At the r²SCAN+rVV10 level, orthorhombic BaYCuS3 (space group Cmcm) shows a density of 4.69 g/cm³, an energy above competing phases of -62 meV/atom and a cohesive energy of 5.33 eV/atom.

According to a learned potential, on slabs that it relaxed and DFT didn't, monoclinic AgCuCdSiS4 (space group Pc) has a mean surface energy of the equilibrium shape, from slabs that a learned potential relaxed and DFT didn't of 0.47 J/m², a share of the equilibrium shape on its main form of face, from slabs that a learned potential relaxed and DFT didn't of 43 %, a flatness of the equilibrium shape, from slabs that a learned potential relaxed and DFT didn't of 1.49, an elongation of the equilibrium shape, from slabs that a learned potential relaxed and DFT didn't of 1.46 and a sphericity of the equilibrium shape, from slabs that a learned potential relaxed and DFT didn't of 0.851.

According to r²SCAN+rVV10, monoclinic Ti3Sn5S12 (space group Pm) has a shear modulus of 21 GPa and a Young's modulus of 53 GPa.

According to r²SCAN, the (001) surface of Li2TmPd2 (space group I4/mmm) has a surface energy of 0.43 J/m².

At the r²SCAN level, Dy4RuTe (space group Pnma) shows an energy of the cheapest swap of two unlike atoms of 1.83 eV.

At the r²SCAN level, a (41-50)-oriented surface of rhombohedral Fe12Rh (space group R-3) shows a surface energy of 2.50 J/m².

At the r²SCAN level, Ag5Hg4P8Cl5 (space group C2/m) shows a formation energy of -0.38 eV per atom.

At the r²SCAN level, a (110)-oriented surface of orthorhombic Mg2GaPN4 (space group Pmn21) shows an ionization potential of 4.47 eV.